Simulation summary

Calculations on Cs2AgInCl6 (Fm-3m) (on the lattice of Cs2AgInBr6) with PBE+D3(BJ) (remark: without LO-TO splitting) yield a maximum zone-center phonon frequency (no LO-TO splitting) of 223 cm^-1.
With MACE-MPA-0 (machine-learned potential), we obtain for ordered MgZr₀.₅Ti₀.₅O₃ (I4mm, no. 107) (remark: without LO-TO splitting) a maximum zone-center phonon frequency (no LO-TO splitting) of 850 cm^-1.
With PET-OMat-S (machine-learned potential), we obtain for Ti₃Co₃GeSi₂ (P-6, no. 174) (remark: without LO-TO splitting) a maximum zone-center phonon frequency (no LO-TO splitting) of 408 cm^-1.
Calculations on MnVP₂ (P-3m1, no. 164) with PET-OMat-S (machine-learned potential) (remark: without LO-TO splitting) yield a maximum zone-center phonon frequency (no LO-TO splitting) of 384 cm^-1.
With MACE-MPA-0 (machine-learned potential), we obtain for Mg₂CuZnO₄ (P4/mmm, no. 123) (remark: without LO-TO splitting) a maximum zone-center phonon frequency (no LO-TO splitting) of 460 cm^-1.
With PET-OMat-S (machine-learned potential), we obtain for SrZrPd₂As₂ (R3m, no. 160) (remark: without LO-TO splitting) a maximum zone-center phonon frequency (no LO-TO splitting) of 226 cm^-1.
Calculations on ordered In₀.₅Al₀.₅P₀.₅As₀.₅ (R3m, no. 160) with PET-OMAD-S (machine-learned potential) (remark: without LO-TO splitting) yield a maximum zone-center phonon frequency (no LO-TO splitting) of 412 cm^-1.
With PET-OMat-S (machine-learned potential), we obtain for a sheet of WMoSe4 (+2.4% uniaxial strain along a shortest lattice vector) (remark: without LO-TO splitting) a maximum zone-center phonon frequency (no LO-TO splitting) of 329 cm^-1.
Calculations on CaZnO₂ (P-4m2, no. 115) ((001) in-plane biaxial strain of -1.5%) with rigid-ion Morse (force field) (remark: doubtful: it relaxed to a cell whose proportions differ from the given one's by over 8%; without LO-TO splitting) yield a maximum zone-center phonon frequency (no LO-TO splitting) of 611 cm^-1.
Calculations on Cs₂LiSbI₆ (Fm-3m, no. 225) with PBEsol (remark: without LO-TO splitting) yield a maximum zone-center phonon frequency (no LO-TO splitting) of 200 cm^-1.
With SevenNet-l3i5 (machine-learned potential), we obtain for LiWO₃ (R-3c, no. 167) (remark: without LO-TO splitting) a maximum zone-center phonon frequency (no LO-TO splitting) of 621 cm^-1.
Calculations on Pb₂AlTaO₆ (P4/mmm, no. 123) ((001) in-plane biaxial strain of -0.5%) with PBE (remark: without LO-TO splitting) yield a maximum zone-center phonon frequency (no LO-TO splitting) of 692 cm^-1.